Computed values

crystal & space group & system & theory & work function [eV] \\
\hline
WTiSi$_{2}$C$_{4}$(11$\bar{2}$0) & P3m1 & slab thickness = 7.9 Å & rev-vdW-DF2 & 4.49 \\